Calculations on PtSe₂ (platinum(IV) selenide) (space group Pa-3, no. 205) with DFT (PBEsol) yield a Poisson's ratio from the Hill-averaged bulk and shear moduli of 0.366, a longitudinal acoustic velocity (polycrystalline average) of 4.218 km/s, a vt (polycrystal) of 1.938 km/s and an elastic-constant Debye temperature TD of 242.5 K.